Calculated properties

GGA-PBE predicts that the (111) surface of L12 PtNi3 [Pm-3m, No. 221] (4.2 Å film) has a surface energy of 1.8 J/m2.